Computed values

Q: What does GGA-PBEsol give for N substituting for C in Si9C (space group R3m) (1 in 4) (remark: doubtful)?
A: The mean density of states in a window of roughly ±0.4 eV centred on E_F is 0.108 states/eV per atom.

Q: What does GGA-PBEsol give for the (100) surface of HfZrN2 (space group Pmmn) (4.7 Å film)?
A: The electron work function is 3.72 eV.

Q: What does DFT-LDA give for rhombohedral Au1 Pd1 (space group #166) (remark: doubtful)?
A: The mean density of states in a window of roughly ±0.4 eV centred on E_F is 0.640 states/eV per atom.

Task: estimate the optB88-vdW result for the (001) surface of Sn4Ge3 (space group C2/m) (12.3 Å film).
Answer: electron work function 4.21 eV